Simulation summary

crystal & space group & system & functional & remark & result \\
\hline
Ag$_2$CdGeS$_4$ & Pna2$_1$ & - & r²SCAN & - & 44 component of the elastic stiffness tensor in Voigt notation 14.4 GPa; 55 component of the elastic stiffness tensor in Voigt notation 12.9 GPa; 66 component of the elastic stiffness tensor in Voigt notation 14.1 GPa \\
CoF$_5$Y & C2/c & - & r2SCAN+U & - & vibrational contribution to the free energy at 50 K 47 meV per atom; vibrational contribution to the free energy at 100 K 45 meV per atom; vibrational contribution to the free energy at 200 K 31 meV per atom; vibrational contribution to the free energy at 298 K 8 meV per atom; vibrational contribution to the free energy at 600 K -101 meV per atom; vibrational contribution to the free energy at 1000 K -304 meV per atom \\
BaNb$_2$O$_{11}$V$_2$ & R$\bar{3}$m & p-type carriers & HSE06 with spin–orbit coupling & - & Seebeck coefficient at 600 K and a carrier concentration of 1e+18 cm⁻³ 722 μV/K; Seebeck coefficient at 600 K and a carrier concentration of 1e+19 cm⁻³ 524 μV/K; Seebeck coefficient at 600 K and a carrier concentration of 1e+20 cm⁻³ 330 μV/K; Seebeck coefficient at 600 K and a carrier concentration of 1e+21 cm⁻³ 169 μV/K \\
F$_6$RhSc & R$\bar{3}$ & at 600 K & r²SCAN & - & lattice thermal conductivity (κ$_l$) along [100] 3.6 W/(m·K); b-axis lattice thermal conductivity 3.6 W/(m·K); κ$_{ph}$ ∥ c 5.2 W/(m·K) \\
aluminum selenide & P3m1 & at 300 K & r2SCAN+rVV10 & - & lattice thermal conductivity (κ$_l$) along [100] 11 W/(m·K); b-axis lattice thermal conductivity 11 W/(m·K); κ$_{ph}$ ∥ c 1.6 W/(m·K) \\
aluminum arsenite & R$\bar{3}$ & p-type carriers & r2SCAN with spin–orbit coupling & - & Seebeck coefficient at 600 K and a carrier concentration of 1e+18 cm⁻³ 630 μV/K; Seebeck coefficient at 600 K and a carrier concentration of 1e+19 cm⁻³ 433 μV/K; Seebeck coefficient at 600 K and a carrier concentration of 1e+20 cm⁻³ 243 μV/K; Seebeck coefficient at 600 K and a carrier concentration of 1e+21 cm⁻³ 94 μV/K \\
La$_2$S$_6$ScV & P2$_1$/c & at 600 K & r²SCAN & - & upper cut-off frequency enclosing 50% of the integrated spectral thermal conductivity κ(ω) 49 cm-1; upper cut-off frequency enclosing 90% of the integrated spectral thermal conductivity κ(ω) 196 cm-1 \\
Ag$_2$GeHgS$_2$Te$_2$ & C2 & p-type carriers & r2SCAN with spin–orbit coupling & The undoped crystal's own electrons and holes change the coefficient by 10 μV/K or more up to 10¹⁹ per cm³ at 600 K and up to 10²⁰ at 900 K, and the second set's often at heavier doping and lower temperature too. Those values, of which some even have their sign reversed, hang on the gap, and on giving electrons and holes the same relaxation time. r2SCAN usually makes a gap too narrow. HSE06 gives these bands a gap of 0.75 eV & (PF/τ)_max (300 K, abs(S) ≥ 100 μV/K) 17 ×10¹⁰ W/(m K² s) \\
CsUO2(NO3)3 & R-3c & - & r²SCAN & without LO-TO splitting & highest optical phonon frequency at Γ 1572 cm-1 \\
Ba2MgTeO6 & Fm-3m & - & r²SCAN & - & averaged Ba self-IFC 130 N/m; averaged Mg self-IFC 116 N/m; averaged Te self-IFC 729 N/m; averaged O self-IFC 187 N/m \\
AlF$_6$LiNa$_2$ & P2$_1$/c & at 300 K & r²SCAN & - & κ$_L$ 2.3 W/(m·K); phonon thermal conductivity of the isotopically pure crystal 2.3 W/(m·K); phonon thermal conductivity for a grain size of 100 nm 2.0 W/(m·K); thermal diffusivity of the lattice 0.69 mm²/s; volumetric specific heat at constant volume 3.28 MJ/(m³ K); heat-capacity-weighted anharmonic linewidth-to-frequency ratio in percent 5.3 \\
CuO$_6$RhSr$_2$ & I4/m & at 300 K & r²SCAN & metallic, and in good metals electrons carry most of the heat; the lattice part leaves out scattering by electrons, so may be too high & lattice thermal conductivity (κ$_l$) along [100] 2.4 W/(m·K); b-axis lattice thermal conductivity 2.4 W/(m·K); κ$_{ph}$ ∥ c 2.2 W/(m·K) \\
CdSe$_4$Zn$_3$ & Amm2 & - & r2SCAN+rVV10 & without LO-TO splitting & highest optical phonon frequency at Γ 219 cm-1 \\
face-centered cubic cobalt & - & at 300 K & r²SCAN & - & upper cut-off frequency enclosing 50% of the integrated spectral thermal conductivity κ(ω) 180 cm-1; upper cut-off frequency enclosing 90% of the integrated spectral thermal conductivity κ(ω) 231 cm-1 \\
Al$_3$N$_4$Ti & Pm$\bar{3}$m & - & r²SCAN & - & Raman efficiency of the strongest peak 0 ×10⁻⁹ per cm per sr; Raman efficiency summed over all modes 0 ×10⁻⁹ per cm per sr \\
HgMgTe$_2$ & R3m & - & r2SCAN with spin–orbit coupling & The undoped crystal's own electrons and holes change the coefficient by 10 μV/K or more up to 10¹⁸ per cm³ at 600 K and up to 10¹⁹ at 900 K, and the second set's often at heavier doping and lower temperature too. Those values, of which some even have their sign reversed, hang on the gap, and on giving electrons and holes the same relaxation time. r2SCAN usually makes a gap too narrow. HSE06 gives these bands a gap of 0.74 eV & Seebeck coefficient S (undoped, DOS scattering, 300 K) -709 μV/K; Seebeck coefficient S (undoped, DOS scattering, 600 K) -353 μV/K; Seebeck coefficient S (undoped, DOS scattering, 900 K) -232 μV/K \\